Computed values

| Crystal | Space group | Case | Theory | Heat of solution of Sn [eV] | Heat of solution of Sn at saturation [eV] | Change of volume by one atom of Sn [Å³] |
|---|---|---|---|---|---|---|
| HfZr3C4 | Pm-3m | dilute Sn solute | r²SCAN | 3.82 | 3.82 | 2.0 |
| niobium aluminum carbide (Nb3AlC) | Cmcm, No. 63 | Sn at infinite dilution | r²SCAN | -0.08 | 0.29 | 5.0 |
| tricobalt carbide | Pnma, No. 62 | Sn at infinite dilution | r²SCAN | 2.07 | 2.07 | 11.1 |
| Hf5CN4 | R-3m, No. 166 | Sn at infinite dilution | r²SCAN | 4.21 | 4.21 | 2.2 |
| MoRu3 | P-6m2 | dilute Sn solute | DFT-LDA | 0.15 | 0.46 | 5.4 |
| Ta2GaN | P63/mmc | dilute Sn solute | r²SCAN | 1.17 | 1.17 | 5.0 |
| ordered W0.875Mo0.125 | R-3m, No. 166 | Sn at infinite dilution | r²SCAN | 1.63 | 1.63 | 3.7 |
| Rh7Ir3 | C2/m | dilute Sn solute | r²SCAN | -0.87 | 0.27 | 4.8 |
| Y3Ge5 | Fdd2 | dilute Sn solute | r²SCAN | 0.42 | 0.42 | 8.7 |
| C49 TiSi2 | Cmcm | dilute Sn solute | r²SCAN | 1.34 | 1.34 | 10.5 |
| niobium germanide (NbGe) | P2_13, No. 198 | Sn at infinite dilution | r²SCAN | 0.71 | 0.71 | 6.2 |
| W2C | Pbcn | dilute Sn solute | r²SCAN | 3.75 | 3.75 | 4.7 |